First-principles data

* cubic Hg3Sb (Pm-3m): LDA enthalpy of formation 0.12 eV per atom